- breakup of surface-bound SiBr2Cl2 into surface-bound SiBrCl2 and Br fragments on (021)-oriented, Si-terminated C49 TiSi2 (crystal axes chosen so that a < c < b): rev-vdW-DF2 (remark: this method missed its lab check; the saddle is mainly another motion than the bond's breaking) activation barrier from the adsorbed reactant 0.49 eV, energy of the transition state relative to the gas-phase reactant 0.08 eV
- reaction Al(Me-amd)I2* → Al(Me-amd)I* + I* on Al-terminated θ-CuAl2(001), Me-amd: N,N'-dimethylacetamidinate: r2SCAN+rVV10//rev-vdW-DF2 (remark: the same calculation in rev-vdW-DF2 missed its lab check) activation barrier from the adsorbed reactant 0.17 eV, energy of the transition state relative to the gas-phase reactant -2.14 eV
- the reaction cyclo[CCHCHCHCH]* → cyclo[CCCHCHCH]* + H* on Al/Sc-terminated Al3Sc(111) precovered with 13.8 Al per nm², 1.16 nm² cell: r2SCAN+rVV10//rev-vdW-DF2 (remark: the same calculation in rev-vdW-DF2 missed its lab check on clean surfaces' barriers) activation barrier from the adsorbed reactant 1.04 eV, energy of the transition state less that on the clean surface, both relative to the gas 0.41 eV
- reaction Ru(CH2CHCHCH2)(PhEt)* → Ru(CH2CHCHCH2)* + PhEt* on Ru(0001) precovered with 7.5 NH per nm², 1.59 nm² cell, PhEt: ethylbenzene: r2SCAN+rVV10//rev-vdW-DF2 (remark: the same calculation in rev-vdW-DF2 missed its lab check on clean surfaces' barriers; the saddle is mainly another motion than the bond's breaking) activation barrier from the adsorbed reactant 0.40 eV, energy of the transition state relative to the gas-phase reactant -1.19 eV, energy of the transition state less that on the clean surface, both relative to the gas 2.63 eV
- Ni(PF3)* ⟶ Ni* + PF3* dissociation on the mixed Al/Ni-terminated (110) facet of NiAl: r2SCAN+rVV10//rev-vdW-DF2 (remark: the same calculation in rev-vdW-DF2 missed its lab check; an earlier saddle may be higher; the saddle is mainly another motion than the bond's breaking) activation barrier from the adsorbed reactant 0.71 eV
- COOH* → CO* + OH* on Al/Rh-terminated RhAl(110): rev-vdW-DF2 (remark: this method missed its lab check; the saddle is mainly another motion than the bond's breaking) activation barrier from the adsorbed reactant 0.56 eV
- Mo–Cl bond scission of MoCl* to Mo* + Cl* over Mo(111): RPBE//rev-vdW-DF2 activation barrier from the adsorbed reactant 0.52 eV
- the reaction SiH3N(CH3)2* → SiH2N(CH3)2* + H* on Ni-terminated δ-Ni2Si(100) (axes b < a < c): optB88-vdW//rev-vdW-DF2 (remark: the same calculation in rev-vdW-DF2 missed its lab check; it probably has a faster way to split) activation barrier from the adsorbed reactant 0.18 eV, energy of the transition state relative to the gas-phase reactant -1.98 eV
- SiI2CH2CHCH2 dissociation into CH2CHCH2 and SiI2 on the Si-terminated (011) surface of MnP-type RhSi (lattice axes b < a < c): RPBE//rev-vdW-DF2 (remark: the barrier may be far too high, as the path may not begin at the reactant's lowest pose) activation barrier from the adsorbed reactant 0.63 eV
- surface decomposition of CH2CCHCCH2* to CH2CCHCCH* + H* on the Al termination of RuAl(100): optB88-vdW//rev-vdW-DF2 (remark: the same calculation in rev-vdW-DF2 missed its lab check) activation barrier from the adsorbed reactant 1.16 eV
- surface decomposition of CHNH2* to CHNH* + H* on the Si termination of TaSi2(10-12): optB88-vdW//rev-vdW-DF2 (remark: the same calculation in rev-vdW-DF2 missed its lab check; the surface itself rearranges) activation barrier from the adsorbed reactant 1.01 eV
- CHCHCHCHC* → CHCHCHC* + CH* on N/Ti-terminated TiN(100): optB88-vdW//rev-vdW-DF2 (remark: the same calculation in rev-vdW-DF2 missed its lab check) activation barrier from the adsorbed reactant 1.18 eV
- scission of surface-bound CCHCHC(O)CHC into surface-bound CHCHC and CCHCO on Rh(111): r2SCAN+rVV10//rev-vdW-DF2 (remark: the same calculation in rev-vdW-DF2 missed its lab check; the slab's lower magnetic state isn't used) activation barrier from the adsorbed reactant 0.98 eV
- CCHCHCCCHO(ads) → CCHCHCCCO(ads) + H(ads) on the Ir(211) surface: r2SCAN+rVV10//rev-vdW-DF2 (remark: the same calculation in rev-vdW-DF2 missed its lab check) activation barrier from the adsorbed reactant 0.85 eV
- CH3O* → CH3* + O* on the Ni/Si-terminated NiSi(010) surface (lattice parameters b < a < c): r2SCAN+rVV10//rev-vdW-DF2 (remark: the same calculation in rev-vdW-DF2 missed its lab check) activation barrier from the adsorbed reactant 1.38 eV
- the reaction N2O* → N2* + O* on Ni(111): rev-vdW-DF2 (remark: this method missed its lab check) activation barrier from the adsorbed reactant 0.09 eV, energy of the transition state relative to the gas-phase reactant -0.52 eV